Computed values

Crystal  Symmetry  Functional  Shear modulus [GPa]  Young's modulus (Y) [GPa]  Poisson's ratio (μ)  ρ_calc [g cm⁻³]  K [GPa]  A^U
CaYPd2Al4  Amm2  r²SCAN  43.0  109  0.27  4.81  72.6  0.84